compound; symmetry; theory; remark; net spin moment [μB per atom]
Ca2Co2N3; No. 12; HSE06 hybrid DFT; doubtful: a missing or small moment may come from starting with too little spin, or none; 0.0